- NiP3O9 (P-1): r²SCAN+U average Ni Bader charge 1.53 e, average P Bader charge 3.87 e, average O Bader charge -1.46 e
- SrIrPdGe2 (P4/nmm): r2SCAN lightness (L*) 81, a* (CIELAB colour) 1, yellowness (b*) 15, C* (CIELAB color) 15
- Hf2Zr3Rh (Cmmm): r2SCAN formation energy from the elements -0.26 eV atom⁻¹
- InVF2 (R-3m): r²SCAN+U+rVV10 crystal density 4.59 g cm⁻³